Simulation summary

lanthanum tantalum oxynitride (LaTaON2) [Fmmm, no. 69]; HSE06; computed band gap: 1.65 eV [experiment: LaTaON2 (phase not stated): optical gap 2.0 eV (powder, diffuse reflectance onset)]
UCo2Ge2 [C2/m, no. 12]; r2SCAN; computed band gap: 0.00 eV [experiment: UCo2Ge2 (HT modification, P4/nmm): band gap 0 eV (a metal, no gap)]
TcAl15C8 [P3m1, no. 156]; HSE06; computed band gap: 0.00 eV
Lu4N2S3 [C2/m, no. 12]; HSE06; computed band gap: 2.39 eV
Mn6FeSnN2 [Fm-3m, no. 225]; r2SCAN; computed band gap: 0.00 eV
ScTa(AsO4)2(SO4) [Cc, no. 9]; HSE06; computed band gap: 5.23 eV
ordered Mg0.5Cd0.5O [I-42d, no. 122]; DD-r²SCANH with spin-orbit coupling; computed band gap: 3.71 eV
CuC6O4N6H4 [C2/m, no. 12]; HSE06; computed band gap: 3.68 eV
Y11Al20RuO48 [F222, no. 22]; HSE06; computed band gap: 2.93 eV
Ca16Zr15MoO48 [P-1, no. 2]; r²SCAN0; computed band gap: 3.13 eV
Ga2SiTe [I-42d, no. 122]; r²SCANh; computed band gap: 1.51 eV
Si2Se [Pmmn, no. 59]; HSE06; computed band gap: 0.24 eV
cobalt gallate (CoGa2O4) [Fd-3m, no. 227]; r²SCANh; computed band gap: 3.02 eV [experiment: optical gap 3.55 eV (spinel, single crystal, pseudo-direct, optical absorption)]
Zr3SnO8 [P-1, no. 2]; HSE06; computed band gap: 4.89 eV
Ca3GaN3 [P21/c, no. 14]; HSE06; computed band gap: 3.36 eV
Hf4NiBi2 [I4/mcm, no. 140]; HSE06; computed band gap: 0.00 eV